Q: What does LDA give for monoclinic Ni3Sn2Sb2 in C2/m, no. 12 (-1.5% [001] uniaxial strain)?
A: The lattice parameter a is 12.05 Å, the b-axis lattice constant is 4.021 Å, the lattice parameter c is 5.091 Å, the calculated density is 9.056 g cm⁻³, the nearest-neighbor distance averaged over all atoms is 2.531 Å and the minimum first-shell coordination distance d_min of Ni is 2.471 Å.

Task: estimate the PET-OMat-S (machine-learned potential) result for CoSn2 in I4/mcm (-1.5% biaxial strain in the (001) plane) (remark: without LO-TO splitting).
Answer: highest-frequency Γ mode without LO–TO splitting 219 cm⁻¹

Task: estimate the r²SCAN result for tetragonal Al2AsSb in P-4m2, no. 115 (lattice fixed to that of Ga2AsSb).
Answer: C33 102.0 GPa, C44 48.54 GPa, ν_VRH 0.263, polycrystalline longitudinal sound velocity 5.413 km s⁻¹, transverse wave speed c_T in a polycrystalline solid 3.068 km s⁻¹ and Debye temperature from elastic wave velocities 344.1 K

Task: estimate the LDA result for monoclinic SnSi5C4Ge2 in Cm, no. 8 (ε_biax = +2.25% in the (010) plane).
Answer: theoretical energy gap 0.00 eV